A neutral V_S center (site 2 of 3) in Hg5S3Te2 [Cm] (pure-element reservoirs, 30-atom supercell) was studied in rev-vdW-DF2 (remark: doubtful: it includes the strain energy of another functional's geometry), where its E_f equals 1.0 eV. Within rev-vdW-DF2, a neutral V_S center in GeSSb2Te3 [R3m] (pure-element reservoirs, 28-atom supercell) is found to have an E_f of 1.5 eV.